Calculated properties

Formula	Space group	System	Theory	Conduction band minimum below the vacuum level [eV]
germanous oxide (GeO)	-	isolated sheet	OFR2	2.90
Ag2SnSTe2	Cmc21	(1 0 0) surface, t_film = 13.2 Å	TASK	4.13